Simulation summary

Cd2SnSiAs4 [I-4, tetragonal] / r2SCAN+rVV10 and r2SCAN / frequency ω of the strongest infrared-active mode: 377 cm⁻¹ / integrated IR intensity (strongest peak): 570 km/mol / total integrated IR intensity: 1635 km/mol / highest polar longitudinal optical phonon frequency: 385 cm⁻¹
BiIn2Te4 [P4/nnc, tetragonal] / r2SCAN+rVV10 and r2SCAN / frequency ω of the strongest infrared-active mode: 85 cm⁻¹ / integrated IR intensity (strongest peak): 619 km/mol / total integrated IR intensity: 1358 km/mol / highest polar longitudinal optical phonon frequency: 197 cm⁻¹
BaTm2NiO5 [Pnma, orthorhombic] / r2SCAN+U and HSE06 / frequency ω of the strongest infrared-active mode: 324 cm⁻¹ / integrated IR intensity (strongest peak): 935 km/mol / total integrated IR intensity: 6355 km/mol / highest polar longitudinal optical phonon frequency: 621 cm⁻¹
Sr3MnTi2O9 [P-3m1, trigonal] / r2SCAN+U and HSE06 / frequency ω of the strongest infrared-active mode: 214 cm⁻¹ / integrated IR intensity (strongest peak): 10201 km/mol / total integrated IR intensity: 29401 km/mol / highest polar longitudinal optical phonon frequency: 836 cm⁻¹
Ba2LaTaO6 [R-3, rhombohedral] / r²SCAN / frequency ω of the strongest infrared-active mode: 258 cm⁻¹ / integrated IR intensity (strongest peak): 2812 km/mol / total integrated IR intensity: 12172 km/mol / highest polar longitudinal optical phonon frequency: 657 cm⁻¹
PN2H [P2/c, monoclinic] / r²SCAN / frequency ω of the strongest infrared-active mode: 1307 cm⁻¹ / integrated IR intensity (strongest peak): 628 km/mol / total integrated IR intensity: 4466 km/mol / highest polar longitudinal optical phonon frequency: 3495 cm⁻¹
BaLa2Ti3O10 [Cmcm, orthorhombic] / r²SCAN / frequency ω of the strongest infrared-active mode: 126 cm⁻¹ / integrated IR intensity (strongest peak): 2457 km/mol / total integrated IR intensity: 24112 km/mol / highest polar longitudinal optical phonon frequency: 880 cm⁻¹
CaSiAs2 [I-42d] / r²SCAN / frequency ω of the strongest infrared-active mode: 413 cm⁻¹ / integrated IR intensity (strongest peak): 567 km/mol / total integrated IR intensity: 1537 km/mol / highest polar longitudinal optical phonon frequency: 438 cm⁻¹